Task: estimate the rev-vdW-DF2 result for the reaction Al(CH3)2(Cp)* → Al(CH3)2* + (Cp)* on Al/Cu-terminated η2-CuAl(001) (axes b < c < a).
Answer: dTS(Al-C), breaking bond 3.32 angstrom, modulus of the imaginary harmonic frequency of the transition structure on a rigid slab 49 cm⁻¹, total net Bader charge of the adsorbed species in the TS geometry -1.41 e and ZPVE correction to the forward barrier height -0.04 eV